KLiMg3O4 (space group Cm) | SevenNet-0+D3(BJ) (machine-learned potential) | compression modulus 65 GPa